First-principles data

formula; symmetry; system; method; remark; isotropic ⁴⁵Sc hyperfine coupling constant A_iso [MHz]; anisotropic hyperfine constant b of ⁴⁵Sc (A∥ = a + 2b) [MHz]
gallium(III) nitride (GaN); -; complex of substitutional Mn on the Ga site and substitutional Sc on the Ga site, charge -1, spin 5/2, about Cs symmetry, nucleus: Sc with 4 N at 2.02 to 2.07 Å, part of the defect, 3.2 Å from the atom with the most spin; PBEsol on HSE06 geometries; transition-metal guests' couplings missed their lab check; 0.43; 0.52
HfZrO4; Pc; Sc on Hf's site next to Ti on Hf's site, polar orthorhombic phase, Hf and Zr in alternate (001) planes, charge 0, spin 1/2, about C1 symmetry, nucleus: Sc with 7 O at 2.10 to 2.32 Å, part of the defect, 2.16 Å from the atom with the most spin; PBEsol on HSE06 geometries; "transition-metal guests' couplings missed their lab check; a lower, rearranged state exists"; -10.8; 0.19
4H-silicon carbide; P63mc, #186; complex of substitutional Sc on the Si site and substitutional vanadium on the Si site, 4H polytype, charge -1, spin 1/2, on the quasi-cubic site of Si and the quasi-cubic site of Si, about C1 symmetry, nucleus: Sc with 4 C at 2.10 to 2.14 Å, part of the defect, 3.09 Å from the atom with the most spin; r²SCAN on HSE06 geometries; transition-metal guests' couplings missed their lab check; -16.7; -2.08
monoclinic HfO2; P21/c; C on O's site next to Sc on Hf's site, charge +1, spin 1, on the O site with 3 Hf at a mean 2.08 Å, about C1 symmetry, nucleus: Sc with 6 O at 2.06 to 2.19 Å and 1 C at 2.31 Å, part of the defect, 2.31 Å from the atom with the most spin; DD-PBE0 on HSE06 geometries; "transition-metal guests' couplings missed their lab check; the ground state is unsure"; 6.11; 7.46